Computed values

CuCd2GaTe4 in I-42m was studied in DD-RSH-CAM with spin-orbit coupling, where its theoretical excess of the least direct gap over the band gap by DD-RSH-CAM equals 0.00 eV.
LaF3 in P63/mmc was studied in DD-RSH-CAM with spin-orbit coupling, where its theoretical excess of the least direct gap over the band gap by DD-RSH-CAM equals 0.24 eV.
Within DD-RSH-CAM with spin-orbit coupling, WY6O12 in R-3 is found to have a theoretical excess of the least direct gap over the band gap by DD-RSH-CAM of 0.07 eV.
copper barium tin sulfide (BaCu2SnS4) in P3121 was studied in DD-RSH-CAM with spin-orbit coupling, where its theoretical excess of the least direct gap over the band gap by DD-RSH-CAM equals 0.01 eV.